YTi2Ru3 (space group P4/mmm) | MACE-MPA-0 (machine-learned potential) | frequency of the lowest Γ-point optical mode (negative values denote imaginary frequencies): 83.88 1/cm
NiCr5Nb6 (space group Immm) | PBEsol | frequency of the lowest Γ-point optical mode (negative values denote imaginary frequencies): 121.4 1/cm
SnCrSrCaO6 (space group F-43m) | MACE-MPA-0 (machine-learned potential) | frequency of the lowest Γ-point optical mode (negative values denote imaginary frequencies): -199.9 1/cm
NiCoFe2 (space group P4/mmm) | EAM (force field) (remark: doubtful: it relaxed to a cell whose proportions differ from the given one's by over 8%) | frequency of the lowest Γ-point optical mode (negative values denote imaginary frequencies): 192.1 1/cm
C18H4Cl4As4S4 (space group P-1), external pressure of 2 GPa | r2SCAN+D3(BJ) | frequency of the lowest Γ-point optical mode (negative values denote imaginary frequencies): 45.04 1/cm
MgBaAsH (space group P4/nmm) | PBEsol+D3 | frequency of the lowest Γ-point optical mode (negative values denote imaginary frequencies): 81.50 1/cm
Ga2Hf5N3 (space group R-3m) | PET-MAD-S 1.6 (machine-learned potential) | frequency of the lowest Γ-point optical mode (negative values denote imaginary frequencies): 52.19 1/cm
V3Sn3C4Ge2 (space group Pmm2) | SevenNet-0 (machine-learned potential) | frequency of the lowest Γ-point optical mode (negative values denote imaginary frequencies): -45.28 1/cm
BeHg3STe3 (space group R3m) | MACE-MPA-0 (machine-learned potential) | frequency of the lowest Γ-point optical mode (negative values denote imaginary frequencies): 20.38 1/cm
GaLi8 (space group I4/mmm) | r2SCAN | frequency of the lowest Γ-point optical mode (negative values denote imaginary frequencies): 134.8 1/cm
AlZnCuSe3 (space group Cm) | SG4 | frequency of the lowest Γ-point optical mode (negative values denote imaginary frequencies): 55.43 1/cm
Li5HCl4 (space group I4/mmm) | PBEsol | frequency of the lowest Γ-point optical mode (negative values denote imaginary frequencies): -206.0 1/cm | one-third of the trace of the high-frequency dielectric tensor: 3.177 | polarization-averaged long-wavelength refractive index: 1.782 | optical anisotropy Δn (ne − no): -0.021
FeMn4Ta5 (space group P4/mmm) | PET-OMat-S (machine-learned potential) | frequency of the lowest Γ-point optical mode (negative values denote imaginary frequencies): 51.99 1/cm
CuAl2Co2 (space group R3m) | MACE-MPA-0 (machine-learned potential) | frequency of the lowest Γ-point optical mode (negative values denote imaginary frequencies): 78.50 1/cm
ZrSiSe4 (space group I4_1/amd) | PBEsol | frequency of the lowest Γ-point optical mode (negative values denote imaginary frequencies): -43.18 1/cm
CdZn2Se3 (space group Cmc2_1) | HSE06 | frequency of the lowest Γ-point optical mode (negative values denote imaginary frequencies): 46.50 1/cm
C20H20F6O4PS12 (space group P-1), external pressure of 1.5 GPa | r2SCAN+D3(BJ) | frequency of the lowest Γ-point optical mode (negative values denote imaginary frequencies): 39.77 1/cm
Ga3Ni7 (space group C2/m) | PBEsol | frequency of the lowest Γ-point optical mode (negative values denote imaginary frequencies): 95.42 1/cm
CrCuBaF6 (space group C2) | SevenNet-0 (machine-learned potential) | frequency of the lowest Γ-point optical mode (negative values denote imaginary frequencies): -49.18 1/cm
ZnBa4O5 (space group I4) | MACE-MPA-0 (machine-learned potential) | frequency of the lowest Γ-point optical mode (negative values denote imaginary frequencies): -144.5 1/cm
Pt2Pd3RuSi3 (space group Amm2) | HSE06 | frequency of the lowest Γ-point optical mode (negative values denote imaginary frequencies): 56.24 1/cm
Al2CuNi (space group Cmme) | PET-OMat-S (machine-learned potential) | frequency of the lowest Γ-point optical mode (negative values denote imaginary frequencies): 99.35 1/cm
Al2H2FBr3 (space group P3m1) | PET-MAD-S 1.6+D3(BJ) (machine-learned potential) | frequency of the lowest Γ-point optical mode (negative values denote imaginary frequencies): -212.7 1/cm
GaSc3N2 (space group P6_3/mmc) | PET-OMat-S (machine-learned potential) | frequency of the lowest Γ-point optical mode (negative values denote imaginary frequencies): 58.89 1/cm